First-principles data

W(110)-supported Zn6 cluster, lowest-energy 3D or upright configuration / r2SCAN+rVV10 / shortest Zn-Zn bond length in the cluster 2.45 Å / minimum distance to surface W atoms 2.57 Å / total Bader charge of the cluster -0.42 e / cluster net spin magnetic moment from Hirshfeld analysis 0.0 μB / cluster–substrate binding energy excluding the relaxation of the detached cluster (positive = bound) 10.63 eV